F out-diffusion at the Al-terminated (110) face of γ-TiAl, indices of the four-atom cell, the most weakly bound atom of an adsorbed layer of 10.2 F atoms/nm² (7 per cell), with the others left on the surface, from its most stable site 2.15 to 5 Å deep to that up to 2.15 Å deep | rev-vdW-DF2 (remark: not checked against measurements; a whole plane shifted sideways, so it may depend on the slab's size; not the effective barrier, as the route passes a lower minimum that would trap the atom) | energy of the saddle point relative to the starting site (without zero-point energy) 0.33 eV
outward diffusion of F at the Si-terminated NiSi2(111) surface, the most weakly bound atom of an adsorbed layer of 9.8 F atoms/nm² (5 per cell), with the others left on the surface, from its most stable site up to 2.58 Å deep to that on the surface | rev-vdW-DF2 (remark: not checked against measurements; the saddle leads to a state with another adatom moved; not the effective barrier, as the route passes a lower minimum that would trap the atom) | energy of the saddle point relative to the starting site (without zero-point energy) 0.00 eV
O out-diffusion at the Ru/Si-terminated CsCl-type RuSi(110) surface, θ_O = 9.6 nm⁻² (7 atoms/cell), least-bound atom, IS: lowest minimum at depth 2.15–4.3 Å, FS: lowest subsurface minimum at depth ≤ 2.15 Å, rest of the adlayer still adsorbed | r2SCAN+rVV10 on rescaled rev-vdW-DF2 geometries (remark: not checked against measurements; the layer reconstructs the surface, and other reconstructions may be lower; a whole plane shifted sideways, so it may depend on the slab's size; the saddle leads to a state with another adatom moved; not the effective barrier, as the route passes a lower minimum that would trap the atom) | energy of the saddle point relative to the starting site (without zero-point energy) 0.72 eV
inward migration of atomic nitrogen at the (111) surface of iridium, 1.7 N/nm², most stable site at depth ≤ 2.15 Å → most stable site at 2.15–4.3 Å depth | BEEF-vdW on rescaled rev-vdW-DF2 geometries (remark: not checked against measurements; not the effective barrier, as the route passes a lower minimum that would trap the atom) | energy of the saddle point relative to the starting site (without zero-point energy) 3.30 eV
near-surface P migration away from the bulk at stepped Ru(101̄5), P coverage 1.0 nm⁻², outward, lowest-energy site at 2.15–4.3 Å depth → lowest-energy surface site | BEEF-vdW on rescaled rev-vdW-DF2 geometries (remark: not checked against measurements; metastable, as a structure with a displaced host atom lies over 1 eV lower; a lower route may have been missed; not the effective barrier, as the route passes a lower minimum that would trap the atom) | energy of the saddle point relative to the starting site (without zero-point energy) 0.04 eV
outward P diffusion at the C49-TiSi₂(021) surface with Si termination, axes a < c < b, 1.2 P atoms/nm², from its most stable site up to 2.37 Å deep to that on the surface | r2SCAN+rVV10 on rescaled rev-vdW-DF2 geometries (remark: not checked against measurements; the real surface would probably be partly covered by its own adatoms; a host atom moved far off its site; metastable, as a structure with a displaced host atom lies over 1 eV lower; the saddle leads to a state with a displaced host atom; not the effective barrier, as the route passes a lower minimum that would trap the atom) | energy of the saddle point relative to the starting site (without zero-point energy) 0.00 eV